Simulation summary

crystal & symmetry & method & logarithmic mean energy of the phonons that couple with 0.1 holes per atom in r2SCAN [meV] \\
\hline
CuGa2AsTe2 & I-4m2, no. 119 & DFT-r2SCAN & 9.2 \\